| Formula | System | Functional | Remark | Result |
|---|---|---|---|---|
| amorphous In-Ga-Zn oxide (In:Ga:Zn = 2:1:2) | Zn atom (bonded to 4 O; 2.62 Å from the defect) at interstitial H (charge -1; as a hydroxyl; nearest metals In at 2.6 Å, Zn at 2.6 Å, Zn at 2.6 Å, In at 2.7 Å and In at 2.8 Å) | r2SCAN | such values missed their lab check; a learned potential made the glass; it may ionize in a larger cell; metals trap two of the electrons, and in HSE06 such forms are almost never as stable as charge +1 | quadrupole coupling C_Q of ⁶⁷Zn 28.2 MHz; field-gradient asymmetry η 0.74 |
| amorphous Ga-Zn oxide (Ga:Zn = 1:2) | Zn atom (bonded to 3 O; to 4 O without the defect; 2.96 Å from the defect) at interstitial H (charge -1; as a hydroxyl; nearest metals Ga at 2.4 Å, Zn at 2.5 Å, Zn at 2.5 Å, Zn at 2.7 Å and Zn at 2.7 Å) | HSE06 on r²SCAN geometries | such values missed their lab check; a learned potential made the glass; metals trap two of the electrons, and in HSE06 such forms are almost never as stable as charge +1; includes a lasting rearrangement of the glass | quadrupole coupling C_Q of ⁶⁷Zn 60.0 MHz |
| amorphous indium-zinc oxide (1:2 In:Zn) | Zn atom (bonded to 4 O; 3.43 Å from the defect) at an O vacancy holding one H (charge -1; as H on metal; the missing O was bonded to 3 In and 1 Zn; nearest metals In at 2.2 Å, In at 2.2 Å, Zn at 2.3 Å, In at 2.3 Å and In at 3.1 Å) | LAK on r²SCAN geometries | such values missed their lab check; a learned potential made the glass; it may ionize in a larger cell; metals trap two of the electrons, and in HSE06 such forms are almost never as stable as charge +1 | quadrupole coupling C_Q of ⁶⁷Zn -26.3 MHz |
| amorphous In-Ga-Zn oxide (In:Ga:Zn = 5:1:3) | Zn atom (bonded to 4 O; 2.42 Å from the defect) at interstitial H (charge -1; as a hydroxyl; nearest metals Ga at 2.3 Å, Zn at 2.4 Å, In at 2.7 Å, Zn at 2.8 Å and In at 2.9 Å) | LAK on r²SCAN geometries | such values missed their lab check; a learned potential made the glass; it may ionize in a larger cell; metals trap two of the electrons, and in HSE06 such forms are almost never as stable as charge +1; includes a lasting rearrangement of the glass | quadrupole coupling C_Q of ⁶⁷Zn 24.4 MHz |
| reduced-density amorphous InGaZnO₄ (ρ = 5.53 g cm⁻³) | Zn atom (bonded to 4 O; 3.98 Å from the defect) (the higher in coupling of 2 such) at an O vacancy holding one H (charge -1; as H on metal; the missing O was bonded to 1 Ga and 2 Zn; nearest metals Zn at 1.2 Å, Zn at 1.8 Å, Ga at 1.9 Å, Zn at 3.3 Å and Ga at 3.8 Å) | r2SCAN | such values missed their lab check; a learned potential made the glass; it may ionize in a larger cell; metals trap two of the electrons, and in HSE06 such forms are almost never as stable as charge +1 | quadrupole coupling C_Q of ⁶⁷Zn 25.9 MHz; field-gradient asymmetry η 0.49 |
| amorphous indium gallium zinc oxide with an atomic ratio of In:Ga:Zn = 1:3:6 | Zn atom (bonded to 4 O; 3.50 Å from the defect) at interstitial H (charge -1; as a hydroxyl; nearest metals Zn at 2.4 Å, Ga at 2.4 Å, Zn at 2.5 Å, Zn at 2.6 Å and Ga at 2.6 Å) | r2SCAN | such values missed their lab check; a learned potential made the glass; metals trap two of the electrons, and in HSE06 such forms are almost never as stable as charge +1; includes a lasting rearrangement of the glass | quadrupole coupling C_Q of ⁶⁷Zn 33.4 MHz; field-gradient asymmetry η 0.63 |
| amorphous Ga-Zn oxide (Ga:Zn = 1:1) | Zn atom (bonded to 4 O; 3.15 Å from the defect) at interstitial H (charge -1; as a hydroxyl; nearest metals Ga at 2.5 Å, Zn at 2.6 Å, Zn at 2.8 Å, Zn at 2.8 Å and Ga at 3.1 Å) | LAK on r²SCAN geometries | such values missed their lab check; a learned potential made the glass; metals trap two of the electrons; includes a lasting rearrangement of the glass | quadrupole coupling C_Q of ⁶⁷Zn 29.7 MHz |
| amorphous indium gallium zinc oxide with an atomic ratio of In:Ga:Zn = 1:1:4 | Zn atom (bonded to 4 O; 3.92 Å from the defect) at interstitial H (charge -1; as H on metal; nearest metals Zn at 1.6 Å, Zn at 1.7 Å, In at 2.9 Å, In at 2.9 Å and Zn at 3.0 Å) | LAK on r²SCAN geometries | such values missed their lab check; a learned potential made the glass; usually not the lowest form at this charge | quadrupole coupling C_Q of ⁶⁷Zn -19.1 MHz |